According to r²SCAN, a neutral Cu interstitial in CuGa4Al (space group I4/mcm) (24-atom cell, from the pure elements) has a formation energy of 0.48 eV.

According to HSE06+D3(BJ), neutral antisite W on the Ta sublattice (W_Ta) in TaNb2WSe8 (space group Pmm2) (48-atom supercell, referenced to the pure elements) (remark: doubtful: it includes the strain energy of another functional's geometry) has a formation energy of 0.85 eV.

According to PBEsol, a neutral In-site vacancy (V_In) in ZrIn6 (space group Fm-3m) (In-rich limit, 28-atom supercell) has a formation energy of 0.18 eV.

According to AM05, a neutral As-on-Cu antisite in CuIn3As2Se2 (space group P-4m2) (32-atom cell, from the pure elements) (remark: doubtful: it includes the strain energy of another functional's geometry) has a formation energy of 2.26 eV.